First-principles data

| Crystal | System | Functional | a_iso(¹¹B) [MHz] | A_dip(¹¹B) (A∥ = A_iso + 2A_dip) [MHz] | ¹¹B quadrupolar coupling constant CQ [MHz] | Local spin population from Voronoi analysis [electrons] |
|---|---|---|---|---|---|---|
| hexagonal BN | (Mg_B + O_N) complex, at the measured lattice, charge +1, spin 1/2, about Cs symmetry, nucleus: B with 3 N at 1.44 to 1.45 Å, 3.76 Å from the atom with the most spin, mean of 2 alike | DD-PBE0 on HSE06 geometries | 3.55 | 0.81 | 3.74 | 0.003 |